Crystal & Symmetry & Theory & R at λ = 450 nm [%] & R at λ = 550 nm [%] & R at λ = 633 nm [%] & R at λ = 650 nm [%] \\
\hline
BiSnAs & C2/m & r2SCAN+rVV10 & 58 & 54 & 52 & 52 \\